Calculated properties

Compound & Space group & System & Method & Remark & Surface energy γ [J/m²] \\
\hline
WMgO4(110) & No. 141 & 4.8 Å slab & SCAN & doubtful: it includes the strain energy of another functional's geometry & 0.7 \\